Calculations on tetragonal TaRh in #123 with PBE yield a density ρ of 14.81 g/cm3, a cohesive energy per atom of 7.41 eV atom⁻¹ and a density of states at the Fermi level of 0.76 per eV per atom.
Calculations on tetragonal LuMnSi in #129 with r2SCAN yield a density ρ of 7.94 g/cm3, an energy relative to the most stable decomposition products of 16 meV per atom, a cohesive energy per atom of 4.72 eV atom⁻¹ and a density of states at the Fermi level of 0.64 per eV per atom.
Calculations on SrHfF6 in Fm-3m with r2SCAN yield a density ρ of 3.66 g/cm3, an energy relative to the most stable decomposition products of 36 meV per atom and a cohesive energy per atom of 5.81 eV atom⁻¹.
With r2SCAN+rVV10, we obtain for monoclinic K₂Ti₅O₈N₂ in #12 a density ρ of 3.80 g/cm3, an energy relative to the most stable decomposition products of 32 meV per atom and a cohesive energy per atom of 6.27 eV atom⁻¹.
Calculations on Ba2LaSbO6 in C2/m with PBE yield a density ρ of 6.35 g/cm3, an energy relative to the most stable decomposition products of -69 meV per atom and a cohesive energy per atom of 5.53 eV atom⁻¹.
Calculations on orthorhombic Ta₂VCoB₄ in #38 with r2SCAN yield a density ρ of 10.70 g/cm3, an energy relative to the most stable decomposition products of 115 meV per atom, a cohesive energy per atom of 6.90 eV atom⁻¹ and a density of states at the Fermi level of 0.26 per eV per atom.
Calculations on monoclinic K₂HfTe₃ in #12 with PBE yield a density ρ of 4.92 g/cm3 and a cohesive energy per atom of 3.55 eV atom⁻¹.
Calculations on LiYBiSb in P4/nmm (no spin) with r2SCAN yield a density ρ of 6.93 g/cm3, a cohesive energy per atom of 3.47 eV atom⁻¹ and a density of states at the Fermi level of 0.243 per eV per atom.
With r2SCAN+rVV10, we obtain for tetragonal Ti₃Bi in #123 a density ρ of 7.82 g/cm3, an energy relative to the most stable decomposition products of 51 meV per atom, a cohesive energy per atom of 4.48 eV atom⁻¹ and a density of states at the Fermi level of 0.84 per eV per atom.
With r2SCAN+U+rVV10, we obtain for rhombohedral Na₂Mn₃Cl₈ in #166 a density ρ of 2.67 g/cm3 and an energy relative to the most stable decomposition products of 4 meV per atom.
Calculations on monoclinic Na₂Ca₃Si₃O₁₀ in #15 with r2SCAN yield a density ρ of 2.89 g/cm3, an energy relative to the most stable decomposition products of -11 meV per atom and a cohesive energy per atom of 5.89 eV atom⁻¹.
With PBE, we obtain for hexagonal LaAuZn in #194 a density ρ of 9.40 g/cm3, an energy relative to the most stable decomposition products of -27 meV per atom, a cohesive energy per atom of 3.47 eV atom⁻¹ and a density of states at the Fermi level of 0.68 per eV per atom.
With r2SCAN, we obtain for RaLaCuSe3 in Cmcm a density ρ of 6.33 g/cm3, an energy relative to the most stable decomposition products of -47 meV per atom and a cohesive energy per atom of 4.65 eV atom⁻¹.
Calculations on TmNiO3 in P21/c with r2SCAN+U yield a density ρ of 8.92 g/cm3 and an energy relative to the most stable decomposition products of -30 meV per atom.
Calculations on trigonal Mg₆Zr₄As₅Se₅ in #164 with LDA yield a density ρ of 5.43 g/cm3 and a density of states at the Fermi level of 0.29 per eV per atom.
With r2SCAN, we obtain for hexagonal RbPd₃TlPb₄ in #191 a density ρ of 9.28 g/cm3, an energy relative to the most stable decomposition products of 39 meV per atom, a cohesive energy per atom of 3.18 eV atom⁻¹ and a density of states at the Fermi level of 0.50 per eV per atom.
Calculations on LaHBr in R-3m with r2SCAN+rVV10 yield a density ρ of 5.01 g/cm3, an energy relative to the most stable decomposition products of -35 meV per atom, a cohesive energy per atom of 4.14 eV atom⁻¹ and a density of states at the Fermi level of 0.15 per eV per atom.
Calculations on brownmillerite Ca₂Al₂O₅ with PBE yield a density ρ of 3.41 g/cm3, an energy relative to the most stable decomposition products of 21 meV per atom and a cohesive energy per atom of 5.93 eV atom⁻¹. Measurements on it find a density of 3.481 g/cm³ (X-ray density).
With r2SCAN, we obtain for trigonal Sc₂Pt₅In₄ in #156 a density ρ of 12.28 g/cm3, an energy relative to the most stable decomposition products of 33 meV per atom, a cohesive energy per atom of 5.06 eV atom⁻¹ and a density of states at the Fermi level of 0.40 per eV per atom.
With PBE, we obtain for rhombohedral GdPt₉ in #166 a density ρ of 18.20 g/cm3, an energy relative to the most stable decomposition products of 8 meV per atom, a cohesive energy per atom of 5.76 eV atom⁻¹ and a density of states at the Fermi level of 0.87 per eV per atom.
Calculations on hexagonal Zr₆CoCd₂ in #189 with PBE yield a density ρ of 7.20 g/cm3, an energy relative to the most stable decomposition products of 37 meV per atom, a cohesive energy per atom of 4.99 eV atom⁻¹ and a density of states at the Fermi level of 1.18 per eV per atom.
Calculations on monoclinic Cd₂(CN₂)F₂ in #10 with r2SCAN yield a density ρ of 5.12 g/cm3, an energy relative to the most stable decomposition products of 43 meV per atom and a cohesive energy per atom of 4.05 eV atom⁻¹.
With r2SCAN, we obtain for orthorhombic Ca₂LaRuO₆ in #36 a density ρ of 4.59 g/cm3, an energy relative to the most stable decomposition products of 172 meV per atom and a cohesive energy per atom of 5.69 eV atom⁻¹.
With r2SCAN+rVV10, we obtain for tetragonal LaZrAs in #139 a density ρ of 6.84 g/cm3, an energy relative to the most stable decomposition products of 75 meV per atom and a density of states at the Fermi level of 0.57 per eV per atom.